According to r²SCAN with semicore states, an O atom (bonded to 3 In and 1 Zn at 1.93 to 2.19 Å) in amorphous oxide of In and Zn in the atomic ratio 1:1 (quenched, defect-free, sample ID 4) (remark: such values missed their lab check; a learned potential made the glass) has a quadrupole coupling C_Q of ¹⁷O of -2.39 MHz. According to LAK on r²SCAN geometries, an O atom (bonded to 1 In, 1 Ga and 2 Zn; 2.51 Å from the defect) at an O vacancy holding two H (charge +2; as one H on metal and a hydroxyl; the missing O was bonded to 2 In, 1 Ga and 1 Zn; nearest metals Ga at 1.7 Å, Zn at 2.0 Å, In at 2.6 Å, In at 2.9 Å and Ga at 3.1 Å) in amorphous InGaZnO4 of low density (5.53 g/cm³) (remark: such values missed their lab check; a learned potential made the glass) has a quadrupole coupling C_Q of ¹⁷O of -3.24 MHz. At the LAK on r²SCAN geometries level, an O atom (bonded to 3 In and 1 Ga at 1.85 to 2.34 Å) in amorphous In-Ga-Zn oxide (In:Ga:Zn = 5:1:3) (defect-free, quenched sample 1) (remark: such values missed their lab check; a learned potential made the glass) shows a quadrupole coupling C_Q of ¹⁷O of 2.39 MHz. At the HSE06 on r²SCAN geometries level, an O atom (bonded to 4 In; 3.40 Å from the defect) at interstitial H (charge +1; as a hydroxyl; nearest metals In at 2.7 Å, In at 2.7 Å, In at 2.7 Å, In at 2.8 Å and In at 2.9 Å) in amorphous In2O3 (a-In2O3) (remark: such values missed their lab check; a learned potential made the glass) shows a quadrupole coupling C_Q of ¹⁷O of 2.11 MHz.